First-principles data

r2SCAN run on orthorhombic Mg2ZnS3 in Cmc2_1 finished: D_calc = 2.69 g cm⁻³, formation energy with respect to competing phases = 24 meV per atom, cohesive energy = 3.71 eV atom⁻¹
r2SCAN run on orthorhombic Ba4MgAg3 in Pmm2 finished: D_calc = 4.82 g cm⁻³, formation energy with respect to competing phases = 27 meV per atom, density of states at the Fermi energy = 0.74 per eV per atom
r2SCAN run on Ag2CdSiTe3Se in P1 finished: D_calc = 5.65 g cm⁻³, formation energy with respect to competing phases = 28 meV per atom, cohesive energy = 2.88 eV atom⁻¹
r2SCAN+rVV10 run on triclinic PtTe2Cl6 in P-1 finished: D_calc = 4.36 g cm⁻³, formation energy with respect to competing phases = 47 meV per atom, cohesive energy = 2.76 eV atom⁻¹